Formula	Space group	Functional	Remark	ΔEf [eV atom⁻¹]
Hf₃Se₉Ta₂Te	P3m1	r2SCAN+rVV10	-	-1.22
Cl₂Po	Fm-3m	r²SCAN	-	-0.10
AlCu₄Lu₅	P4/mmm	PBEsol	-	-0.29
Cu3GeS4	Pmn21	r²SCAN	-	-0.43
β-silver orthovanadate	-	PBEsol	-	-1.01
Mg2MnBr6	R-3	rev-vdW-DF2	-	-1.51
Au₈Mo	I4/mmm	MACE-MPA-0 (machine-learned potential)	doubtful: it relaxed to a cell whose proportions differ from the given one's by over 8%	0.16
BeCdHgSe3	Cm	TM	doubtful: it includes the strain energy of another functional's geometry	-0.44